DFT results

With RPBE//rev-vdW-DF2, we obtain for the dissociation of adsorbed CHCHCCHO into adsorbed CHCHCCH and O on Cu(111) (remark: not checked against measurements) a reaction energy with each species adsorbed separately of 1.10 eV. With optB88-vdW//r2SCAN+rVV10, we obtain for the reaction SiPh(OMe)3 → SiPh(OMe)2* + OMe* (SiPh(OMe)3 = trimethoxy(phenyl)silane) on amorphous HfO2 with 6.7 OH per nm² (1.19 nm² cell) (remark: not checked against measurements; one patch of a glass that a learned potential made; other bonds change too) a reaction energy from the separated reactants to the adsorbed products of -1.65 eV. Calculations on the transfer of N(CH<sub>3</sub>)<sub>2</sub> from adsorbed Al(N(CH<sub>3</sub>)<sub>2</sub>)F to the Al-terminated Al<sub>3</sub>Ta(110) surface leaving adsorbed AlF with rev-vdW-DF2 (remark: this method puts whole depositions too far uphill) yield a reaction energy with each species adsorbed separately of 0.65 eV. With r2SCAN+rVV10, we obtain for the reaction Hf(NMe2)4 → C8H23HfN4* + H* (by C-H scission; Hf(NMe2)4 = tetrakis(dimethylamido)hafnium) at a full inhibitor layer of trimethylamine (bound by NMe3 → C3H8N* + ½ H2; 3.4 per nm²) on bare (110) face of tungsten (1.48 nm² cell) (remark: not checked against measurements; the inhibitors move aside, over an unknown barrier) a reaction energy from the separated reactants to the adsorbed products of 0.17 eV. With r2SCAN+rVV10//rev-vdW-DF2, we obtain for CH<sub>2</sub>CNCH* → CHCNCH* + H* on Al/Ir-terminated IrAl(110) (remark: not checked against measurements) a reaction energy with each species adsorbed separately of -0.17 eV. Calculations on the etch step (*Si)SnF3 + *Si-F → *Si + *Si + SnF4(g) (SnF4 leaving, with a neighbour's F; once the site has reacted with 2 F2; Sn in place of the reacting Si atom) on (2×1)-reconstructed Si(100) surface with each dimer atom capped by a single F (1.18 nm² cell) with RPBE//r2SCAN+rVV10 (remark: r2SCAN+rVV10 missed its lab check on desorption; may include the relief of strain in an etched pit) yield a ΔE<sub>r</sub> (final state: separated products) of 1.40 eV. With r2SCAN+rVV10//rev-vdW-DF2, we obtain for the dissociation of adsorbed CH<sub>3</sub>CH<sub>2</sub>CH<sub>2</sub>C into adsorbed CH<sub>3</sub>CH<sub>2</sub>CHC and H on Ir(211) (remark: not checked against measurements) a reaction energy with each species adsorbed separately of -0.43 eV. With r2SCAN+rVV10//rev-vdW-DF2, we obtain for the reaction NH3* + F* → NH2* + HF* on Si-terminated IrSi(011) (axes b < a < c) (remark: not checked against measurements) a reaction energy with each species adsorbed separately of 1.85 eV. Calculations on bond cleavage in TaF<sub>4</sub>* yielding TaF<sub>3</sub>* + F* on ε-TaN(10-11) terminated by N atoms with r2SCAN+rVV10//rev-vdW-DF2 (remark: this method puts whole depositions too far uphill) yield a reaction energy with each species adsorbed separately of -0.58 eV. With r2SCAN+rVV10//rev-vdW-DF2, we obtain for N<sub>2</sub>H<sub>4</sub>* → 2 NH<sub>2</sub>* on Cp-precovered Mo(110) (2.3 Cp/nm²) (1.75 nm² cell) (remark: not checked against measurements) a reaction energy with each species adsorbed separately of -3.02 eV. With RPBE//rev-vdW-DF2, we obtain for the reaction cyclo[C(CH(CH2)2)CHCC(CH3)(O)CHCH]* + O* → cyclo[C(CH(CH2)2)CCHC(CH3)(O)CCH]* + OH* on Ru(10-15) (remark: not checked against measurements) a reaction energy with each species adsorbed separately of 0.43 eV. Calculations on the reaction O-H* + MoF6 → O-MoF5* + HF (with that O pulled off the surface in the product's settled form) on amorphous TiO2 with 4.1 OH per nm² (1.46 nm² cell) with optB88-vdW//r2SCAN+rVV10 (remark: not checked against measurements; one patch of a glass that a learned potential made) yield a reaction energy from the separated reactants to the adsorbed products of -0.27 eV, a reaction energy to the fully separated products, referenced to the separated reactants of 0.12 eV, a reaction energy from the separated reactants to the separated products, with the surface annealed of -0.68 eV and a desorption energy E<sub>des</sub> of the gas-phase product of 0.39 eV.